At the HSE06 level, BaFe2Se4 [I4/m] shows a computed least direct gap of 2.25 eV.
At the r2SCAN level, TaRuH3 [Pm-3m] shows an energy of formation of 0.2 eV per atom.
According to r2SCAN, ScGaP2 [R3m] has a computed Kane energy of the transition across the least direct gap of 0.01 eV.
At the HSE06 level, KGaSbH [Pmn21] shows a computed least direct gap of 1.56 eV, a density of 3.72 g/cm³ and an energy above competing phases of 9 meV/atom.
According to r2SCAN, MgTiPd2 [Fm-3m] has a share of sunlight that a flat surface absorbs of 41 %, a plasmonic quality −ε1/ε2 at 633 nm of 0.28, a reflectance at 633 nm of 52 %, a transmittance of daylight through a film 10 nm thick of 30 %, a contrast of the reflectance between polarisations at 633 nm of 0 points and a ratio of the second-greatest to the greatest of the three principal plasma energies of 1.
At the HSE06 level, NaBiSe2 [R-3m] shows a computed band gap of 1.7 eV.
At the HSE06 level, Ga2Se5 [P-1] shows a computed band gap of 2.3 eV.
At the r2SCAN level, TcRh2 [R-3m] shows a net moment of 0.0 μB per atom.
At the r2SCAN level, KHf2SbO6 [R3m] shows a volume of 15 Å³ per atom.
At the phonons alone in r2SCAN, at 300 K level, SrNiAsH2 [P6_3/mmc] shows a mean free path of electrons at 300 K in r2SCAN of 10.3 nm.
According to r2SCAN+rVV10, KBF4 (potassium tetrafluoroborate) [I4_1/amd] (remark: without LO-TO splitting) has a top optical phonon of 1077 cm⁻¹.
According to r2SCAN, CuTi2N3 [R-3m] has an energy of formation of -1.3 eV per atom.